First-principles data

cubic indium oxide, Ga-Zn pair (Ga_In–Zn_In), charge 0, spin 1/2, on the In site with 6 O at a mean 2.18 Å and the In site with 6 O at a mean 2.19 Å, about C1 symmetry, nucleus: In with 6 O at 2.13 to 2.27 Å, 4.83 Å from the atom with the most spin
functional: PBEsol on HSE06 geometries
remark: a lower, rearranged state exists; the sign means little, as η is near 1
C_Q(¹¹⁵In): 95.0 MHz

intragranular diffusion of O in bulk Mo
functional: rev-vdW-DF2
remark: the same calculation in r2SCAN missed its lab check; the path in the bulk is nearly flat, and its top is unsure
energy barrier for interstitial O migration: 0.07 eV

amorphous Ga-Zn oxide (Ga:Zn = 1:2), O atom (neighbours Zn at 1.94 Å (which has 4 O), Ga at 1.95 Å (4 O), Zn at 1.99 Å (4 O), Zn at 2.06 Å (5 O); 3.65 Å from the defect) at interstitial H (charge -1; as H on metal; nearest metals Zn at 1.7 Å, Ga at 1.7 Å, Ga at 2.7 Å, Zn at 2.8 Å and Zn at 3.1 Å)
functional: HSE06 on r2SCAN geometries
remark: such values missed their lab check; a learned potential made the glass; usually not the lowest form at this charge
¹⁷O quadrupolar coupling constant C_Q: 2.33 MHz
η (EFG): 0.52

reaction cyclo[CCCHCHCH]* → CCHCHCHC* on Al-terminated D023-ZrAl3(110)
functional: RPBE//rev-vdW-DF2
remark: not checked against measurements
reaction energy relative to isolated adsorbed species, without coadsorbate interactions: 0.65 eV

monoclinic zirconia, La-Ta pair (La_Zr–Ta_Zr), charge +1, spin 1/2, about C1 symmetry, nucleus: La with 7 O at 2.24 to 2.46 Å, part of the defect, 4.42 Å from the atom with the most spin
functional: HSE06 hybrid DFT
remark: hardly checked against measurements for such a metal; a lower, rearranged state exists; the isotropic part lacks core polarization
eigenvalue of the ¹³⁹La hyperfine interaction tensor with the smallest absolute value: 56.5 MHz
lanthanum-139 principal hyperfine constant A_2 (second largest in magnitude): 57.0 MHz
lanthanum-139 principal hyperfine constant A_zz (largest in magnitude): 142 MHz

solid-state Er(iPr-guan)3, crystal of discrete molecules packed in P-1, 2 f.u. in the primitive cell
functional: r2SCAN+rVV10//rev-vdW-DF2
remark: the same calculation in rev-vdW-DF2 missed its lab check on differences between like compounds; melting and decomposition are ignored
common logarithm of the equilibrium vapor pressure in Pa at 25 °C: -8.9
common logarithm of the equilibrium vapor pressure in Pa at 150 °C: -0.9
common logarithm of the equilibrium vapor pressure in Pa at 200 °C: 1.1
common logarithm of the equilibrium vapor pressure in Pa at 250 °C: 2.7
equilibrium sublimation temperature at p = 1 Torr: 503 K

AlH(CH3)2I* → Al(CH3)2I* + H* on Al/Cu-terminated θ-CuAl2(101)
functional: harmonic transition-state theory on optB88-vdW//rev-vdW-DF2
remark: the same calculation in rev-vdW-DF2 missed its lab check on barriers; an adsorbate has partly split; the barrier may be far too high, as the path may not begin at the reactant's lowest pose; the path may not begin at the reactant's pose; no saddle was found on the path
lg(k_rev/s⁻¹) at 300 °C, site-normalised, unit coverages: 11.1

non-crystalline In-Ga oxide of metal composition In:Ga = 1:5, Ga atom (with a share of the trapped electrons; neighbours O at 1.92, 1.92 and 1.92 Å; H at 1.83 Å; nearest metal Ga at 2.45 Å; 1.28 Å from the defect) at an O vacancy holding one H (charge -1; as H on metal; the missing O was bonded to 1 In and 2 Ga; nearest metals Ga at 1.3 Å, Ga at 1.8 Å, In at 2.4 Å, Ga at 3.1 Å and Ga at 3.6 Å)
functional: LAK ΔSCF on r2SCAN geometries
remark: not checked against measurements; a learned potential made the glass; the structure isn't a minimum in HSE06; it may ionize in a larger cell; metals trap two of the electrons, and in HSE06 such forms are almost never as stable as charge +1; without the cell's charged background, about 0.2 eV higher per unit of positive charge
Ga 2p XPS binding energy shift vs. the mean over Ga atoms in the defect-free film: -1.40 eV